First-principles data

DFT-PBE run on Ge1 Ni1 Pt1 Si1 [P21/m] finished: electronic density of states near the Fermi level (within about 0.2 eV) = 0.346 states/eV per atom
DFT-PBEsol run on O4 Ti1 W1 [I-4m2], -0.75% (001) biaxial strain finished: electronic density of states near the Fermi level (within about 0.2 eV) = 0.287 states/eV per atom, strain energy = 3.014 meV per atom, average in-plane stress (tensile positive) = -5.833 GPa
rev-vdW-DF2 run on Co1 Mo2 [Fm-3m] finished: electronic density of states near the Fermi level (within about 0.2 eV) = 1.323 states/eV per atom
DFT-PBEsol run on Ge5C3 [Cm] finished: electronic density of states near the Fermi level (within about 0.2 eV) = 0.122 states/eV per atom
DFT-PBE run on ordered CdSe0.5Te0.5 [R-3m], +2.4% strain applied along the [0001] axis finished: electronic density of states near the Fermi level (within about 0.2 eV) = 0.305 states/eV per atom, average band velocity magnitude at EF = 4.675 10⁵ m/s, strain energy = 2.536 meV per atom, uniaxial stress (tension positive) = 1.357 GPa
DFT-PBE run on Re7 Ti1 [P2/m] finished: electronic density of states near the Fermi level (within about 0.2 eV) = 0.903 states/eV per atom
r2SCAN+rVV10 run on Pb1 S2 Ta1 [P63/mmc] finished: electronic density of states near the Fermi level (within about 0.2 eV) = 0.306 states/eV per atom
WC run on Li2CuBi [Fm-3m], at 4 GPa finished: electronic density of states near the Fermi level (within about 0.2 eV) = 0.319 states/eV per atom, average band velocity magnitude at EF = 7.654 10⁵ m/s